According to ωB97M-V//ωB97X-D3(BJ), the gas-phase dissociative electron attachment e⁻ + CH2SiH3 → SiH3CH⁻ + H (parent molecule: silylmethyl radical) (remark: not checked against measurements) has an E$_{th}$ (thermochemical, 0 K) of 3.25 eV.

At the r2SCAN+rVV10 level, a surface Si atom (bonded to O and 2 C, and to O of the adsorbate; 1.3 Å below the adsorbate-free surface's top heavy atom) beside reacted acetic acid (turned into C3H7O2 (with CH3 from the slab, on Si)) on amorphous SiO2 with 2.1 OSiMe3 and 2.1 OH per nm² (areal coverage of 0.69 per square nanometer) (remark: one small patch, and a learned potential made the glass; the surface is metastable, as it has a lower form; other products may be lower) shows a bond length d(Si-O) of 1.65 angstrom, a bond length d(Si-C) of 1.85 angstrom and a length of the Si-O bond to the adsorbed species of 1.64 angstrom.